Simulation summary

r²SCAN ΔSCF predicts that an O atom (neighbours Ga at 1.85 Å (which has 4 O), Zn at 1.87 Å (3 O), In at 2.27 Å (6 O), In at 2.39 Å (6 O); 3.02 Å from the defect) at an O vacancy (charge 0; the missing O was bonded to 2 Ga and 1 Zn; nearest metals Ga at 1.6 Å, Ga at 1.6 Å, Zn at 2.0 Å, Zn at 3.8 Å and In at 3.8 Å) in InGaZnO4 in the amorphous state (remark: not checked against measurements; a learned potential made the glass) has an O 1s binding energy relative to the average for oxygen in the defect-free film of 0.38 eV.
rev-vdW-DF2 predicts that an ordered monolayer of the alkene C13H26 (Si-H* + R-CH=CH2 → Si-CH2CH2R*, R = undecyl) on Si(111) with a full monolayer of atomic H in atop positions (molecular coverage 3.91 nm⁻², 2 per periodic cell) (remark: this kind of calculation missed its lab check; such changes were mostly too negative) has a ΔWF upon coating (vacuum-level offset, band bending not included) of -0.65 eV.
r²SCAN+rVV10 gives wurtzite-type ZnO with magnesium substituted on 66.7% of the cation sites (film orientation (0001), +1% biaxial strain, Mg32Zn16O48 simulation cell, one quasi-random structure) (remark: not checked against measurements) a cell length a of 3.290 Å and a c lattice parameter of 5.032 Å.
LC-ωPBE-D3(BJ)/SMD//B3LYP-D4 gives Ge-Ge cleavage by HF2⁻(aq) in SiGe modeled as the Ge(GeH3)(SiH3)(OH)-GeH3 cluster (extra explicit waters: 3, etchant: 1 M, mechanism: direct (no adduct), path: alternative to the lowest found) (remark: this method missed its lab check; rough, as a constrained structure stands in for a saddle; ωB97M-V's barriers for Ge and SiGe are far above those from measured etch rates) a Gibbs energy of activation at 25 °C taken as the largest increase from the reactants or any preceding minimum of 155.4 kJ/mol.